CdZnGe2As2P2 (C2) was studied in r2SCAN+rVV10, where its E_f equals -0.18 eV atom⁻¹. Cs4WS5 (P21/m) was studied in r2SCAN, where its E_f equals -1.18 eV atom⁻¹. orthorhombic Fe2O3 (No. 74) was studied in r2SCAN+U, where its E_f equals -1.62 eV atom⁻¹. Experimentally, Fe2O3 (hematite, R-3c) has a formation enthalpy of -196.5 kcal/mol, or -1.704 eV/atom (298 K). tetragonal Co3CuGe4La2 (No. 115) was studied in r2SCAN, where its E_f equals -0.54 eV atom⁻¹.